First-principles data

## magnesium monoxide (MgO), Al–H complex (Al_Mg–H_i), charge state 0, Cs symmetry
r2SCAN results
average H–Mg bond length (3 bonds of the defect H, 78-site supercell, single k-point): 1.748 Å
smallest bond length r(Al–O) at the defect centre (78-site cell, one-point Brillouin-zone sampling): 1.795 Å
total magnetic moment (spin contribution): 0 Bohr magnetons